Compound, Symmetry, System, Functional, Remark, Result, experiment
Heusler Co2MnSi, "Fm-3m, #225", -, r²SCAN+rVV10, -, mean density of states in a window of roughly ±0.4 eV centred on E_F 0.303 states/eV per atom; near-E_F spin polarization 86.84 %; highest spin moment of any atom 3.135 μ_B, "ordered moment 3.6 μB (L21, for Mn)"
Pd5Pt2, "C2/m, #12", "neutral Pd vacancy (V_Pd) (next to 9 Pd and 3 Pt), 28 atoms per supercell", r2SCAN, -, mean density of states in a window of roughly ±0.4 eV centred on E_F 1.559 states/eV per atom, -
Bi4In8S3Se, "C222, #21", -, r²SCAN+rVV10, -, mean density of states in a window of roughly ±0.4 eV centred on E_F 0.293 states/eV per atom, -
Ti3ZnO, Cmcm, "neutral Ti vacancy (site 2 of 2), 30-atom cell", r²SCAN+D3(BJ), -, mean density of states in a window of roughly ±0.4 eV centred on E_F 0.679 states/eV per atom, -
NbPd14Al, P4/mmm, "neutral Nb-on-Pd antisite (site 1 of 5), 32-atom cell", r²SCAN+SOC, -, mean density of states in a window of roughly ±0.4 eV centred on E_F 0.765 states/eV per atom, -
Ba2ScZrO6, Fm-3m, -, TM, -, mean density of states in a window of roughly ±0.4 eV centred on E_F 0.721 states/eV per atom, -
Ge2MoSi6W3, "C2/m, #12", "As substituting for Si (As_Si) (next to 3 Mo, 5 Si and 2 W), sublattice concentration 1/18", PBEsol, -, mean density of states in a window of roughly ±0.4 eV centred on E_F 0.181 states/eV per atom, -
CaNb2O6Sr, "I-42m, #121", "Bi substituting for Ca (Bi_Ca), sublattice concentration 1/4", r²SCAN+SOC, -, mean density of states in a window of roughly ±0.4 eV centred on E_F 0.293 states/eV per atom, -
Hf3NiSb2Zr3, "P31m, #157", "neutral Zr vacancy (V_Zr), 27 atoms per supercell", HSE06, -, mean density of states in a window of roughly ±0.4 eV centred on E_F 0.578 states/eV per atom, -
Ge3Mo5, "C2/c, #15", -, r2SCAN, -, mean density of states in a window of roughly ±0.4 eV centred on E_F 0.649 states/eV per atom, -
CoAuSn6, R-3, "Fe substituting for Co, 1 in 4", r2SCAN, doubtful, mean density of states in a window of roughly ±0.4 eV centred on E_F 0.473 states/eV per atom, -
Co4NbNi, "F-43m, #216", "neutral Ni vacancy (V_Ni), 24 atoms per supercell", r²SCAN+rVV10, -, mean density of states in a window of roughly ±0.4 eV centred on E_F 0.960 states/eV per atom; near-E_F spin polarization -55.62 %; total spin magnetic moment of the cell 23.24 μ_B; highest spin moment of any atom 1.720 μ_B, -
CaNi3Al2, P6/mmm, "neutral Al-on-Ni antisite, 36-atom cell", LDA, -, mean density of states in a window of roughly ±0.4 eV centred on E_F 0.485 states/eV per atom, -
niobium disilicide (NbSi2), "P3_112, #151", "Ti substituting for Nb (Ti_Nb), sublattice concentration 1/9", r²SCAN+SOC, -, mean density of states in a window of roughly ±0.4 eV centred on E_F 0.297 states/eV per atom, -
Co8Mn3Si5, "Pm-3m, #221", "Re substituting for Mn (Re_Mn), sublattice concentration 1/6", r²SCAN+rVV10, -, mean density of states in a window of roughly ±0.4 eV centred on E_F 0.229 states/eV per atom; near-E_F spin polarization 94.64 %; total spin magnetic moment of the cell 34 μ_B; highest spin moment of any atom 3.382 μ_B, -
L10 VIr, P4/mmm, "Sb substituting for Ir, 1 in 16", HSEsol, -, mean density of states in a window of roughly ±0.4 eV centred on E_F 0.569 states/eV per atom, -
A15 AuTa3, -, "La substituting for Ta (La_Ta), sublattice concentration 1/24", r²SCAN+SOC, -, mean density of states in a window of roughly ±0.4 eV centred on E_F 0.947 states/eV per atom, -
Al2CoFe, "P4/mmm, #123", "Pt substituting for Co (Pt_Co), sublattice concentration 1/8", rev-vdW-DF2, -, mean density of states in a window of roughly ±0.4 eV centred on E_F 0.785 states/eV per atom; near-E_F spin polarization -22.71 %; total spin magnetic moment of the cell 2.284 μ_B; highest spin moment of any atom 0.325 μ_B, -
Co6NbPt3Ti2, "Pm, #6", "Cu substituting for Pt (Cu_Pt) (next to 8 Co, 2 Nb and 2 Ti), sublattice concentration 1/6", PBEsol, -, mean density of states in a window of roughly ±0.4 eV centred on E_F 0.889 states/eV per atom; near-E_F spin polarization -26.17 %; total spin magnetic moment of the cell 5.756 μ_B; highest spin moment of any atom 0.739 μ_B, -
AgCRuSc2, "P4/mmm, #123", "Au substituting for Ru (Au_Ru), sublattice concentration 1/6", r2SCAN, -, mean density of states in a window of roughly ±0.4 eV centred on E_F 0.436 states/eV per atom, -
Ge5NSi2Sn4, "Cm, #8", near configuration, PBEsol, -, mean density of states in a window of roughly ±0.4 eV centred on E_F 0.177 states/eV per atom, -
Mo3Nb4Ru, "Pmmm, #47", -, PBEsol, -, mean density of states in a window of roughly ±0.4 eV centred on E_F 0.595 states/eV per atom, -
IrO2, P42/mnm, "C substituting for O, 6.25% C", rMS-RPBEl, -, mean density of states in a window of roughly ±0.4 eV centred on E_F 0.449 states/eV per atom, -
La9MgSn2, "P4/mmm, #123", "neutral La vacancy (V_La) (site 4 of 4), 24 atoms per supercell", r2SCAN, -, mean density of states in a window of roughly ±0.4 eV centred on E_F 1.231 states/eV per atom, -